First-principles data

ZnIn2HfO6 (space group R3, no. 146) by r²SCAN+D3(BJ) -> hole eff. mass (directional harmonic avg.) 1.532 m0
ordered SrMgPtSi1.5Ge0.5 (space group C2, no. 5) by PET-MAD-S 1.6 (machine-learned potential) -> incompressibility 77 GPa
Ti6Mo2Cu3Ni (space group I4mm, no. 107) by EAM (force field) -> elastic-constant Debye temperature TD 383.5 K
BeOsSi (space group I4mm, no. 107) by WC -> calculated bandgap 0.47 eV
InB4P5 (space group R3m, no. 160) by AM05 -> DOS within ~0.2 eV of EF 0.193 states/eV per atom
In7N3Sb4 (space group R3, no. 146), at 2 GPa by r2SCAN (remark: without LO-TO splitting) -> top zone-centre optical mode 499 cm^-1
B2 CoAl (space group Pm-3m, no. 221), +3% shear strain between [001] and [110] by HSEsol -> min. optical phonon freq. at Γ (imag. as negative) 327.9 cm^-1
LaMgGa2Al (space group I-4m2, no. 119) by r2SCAN -> ab-plane electron-phonon resistivity at 300 K 48.09 μΩ cm, phonon-induced electrical resistivity in the c direction at 300 K 32.54 μΩ cm, λ 0.587, electron MFP at 300 K 5.291 nm
YRhTe (space group F-43m, no. 216) by LDA -> calculated minimum direct energy gap 0.455 eV
SrSnPbTe3 (space group Imm2, no. 44) by LDA (remark: doubtful: it includes the strain energy of another functional's geometry) -> E_form -0.77 eV atom⁻¹
Mg2Nb2S7 (space group C2/m) by r2SCAN -> calculated minimum direct energy gap 0.986 eV
SnZrCl6 (space group R-3, no. 148) by AM05 -> calculated bandgap 2.19 eV
AuSbSn (space group P4/nmm, no. 129) by r2SCAN -> mass density 9.696 g/cm^3, average distance from each atom to its closest neighbor 2.833 Å, a-axis length 4.202 Å, unit-cell edge length c 8.483 Å, mean Sb-site bond distance (CN = 8) 3.170 Å
SrPd2SiSb (space group I4mm, no. 107) by HSE06 -> E_form -0.86 eV atom⁻¹
MgCdInBi (space group Pmmm, no. 47), -0.8% uniaxial strain along [001] by r2SCAN -> DOS within ~0.2 eV of EF 0.364 states/eV per atom, average electron speed at the Fermi level 10.33 10⁵ m/s
ordered Ga0.4Al0.6P (space group R3m, no. 160), at 4 GPa by PBEsol -> static dielectric constant 11.0